Computed values

At the r2SCAN+U level, MoOsNaO₆ (P3) shows an E(trial's own order) − E(lowest order found, collinear or not) of 1.8 meV per magnetic atom, a non-collinear energy gain ΔE at fixed cell and atomic positions of 1.7 meV per magnetic atom, an angle between moments on the nearest non-collinearly aligned neighbours of 120 degrees, an E(lowest collinear) − E(noncollinear) of 1.4 meV per magnetic atom, an energy gain of noncoplanar order over the lowest coplanar or collinear state of 0.0 meV per magnetic atom and a ΔE = E(FM) − E(lowest order, noncollinear included) of 21 meV per magnetic atom.
At the DFT-r2SCAN level, RhMnTlSe₃ (R3m) shows an E(trial's own order) − E(lowest order found, collinear or not) of 19.5 meV per magnetic atom, a non-collinear energy gain ΔE at fixed cell and atomic positions of 14.3 meV per magnetic atom, an angle between moments on the nearest non-collinearly aligned neighbours of 120 degrees, an E(lowest collinear) − E(noncollinear) of 12.6 meV per magnetic atom, an energy gain of noncoplanar order over the lowest coplanar or collinear state of 0.0 meV per magnetic atom and a ΔE = E(FM) − E(lowest order, noncollinear included) of 150 meV per magnetic atom.
According to DFT-r2SCAN, InMnLiS₃ (R3m) has an E(trial's own order) − E(lowest order found, collinear or not) of 15.4 meV per magnetic atom, a non-collinear energy gain ΔE at fixed cell and atomic positions of 17.1 meV per magnetic atom, an angle between moments on the nearest non-collinearly aligned neighbours of 120 degrees, an E(lowest collinear) − E(noncollinear) of 15.4 meV per magnetic atom, an energy gain of noncoplanar order over the lowest coplanar or collinear state of 0.0 meV per magnetic atom and a ΔE = E(FM) − E(lowest order, noncollinear included) of 159 meV per magnetic atom.